Computed values

Compound	Space group	Functional	Remark	Result
ruthenium monosilicide	Pm-3m	PBEsol + non-self-consistent spin-orbit coupling on rescaled r2SCAN geometries	not checked against measurements	ballistic conductance per cross-sectional area of the bulk crystal for [111] transport at 300 K 0.434 ×10¹⁵ S/m²
ScAl	Pm-3m	RPBE on rescaled r2SCAN geometries	not checked against measurements	ballistic conductance per cross-sectional area of the bulk crystal for [1-10] transport at 300 K 0.388 ×10¹⁵ S/m²
TaN	Fm-3m	RPBE on rescaled r2SCAN geometries	not checked against measurements	ballistic conductance per cross-sectional area of the bulk crystal for [011] transport at 300 K 1.62 ×10¹⁵ S/m²
Al2Sc	Fd-3m	r2SCAN	not checked against measurements	ballistic conductance per cross-sectional area of the bulk crystal for [1-21] transport at 300 K 0.547 ×10¹⁵ S/m²
Os2Al3	I4/mmm	r2SCAN	not checked against measurements	ballistic conductance per cross-sectional area of the bulk crystal for [100] transport at 300 K 0.534 ×10¹⁵ S/m²
Mo3Al	Pm-3n	RPBE on rescaled r2SCAN geometries	not checked against measurements	ballistic conductance per cross-sectional area of the bulk crystal for [110] transport at 300 K 0.489 ×10¹⁵ S/m²
trimolybdenum silicide	Pm-3n	PBEsol + non-self-consistent spin-orbit coupling on rescaled r2SCAN geometries	not checked against measurements	ballistic conductance per cross-sectional area of the bulk crystal for [110] transport at 300 K 0.763 ×10¹⁵ S/m²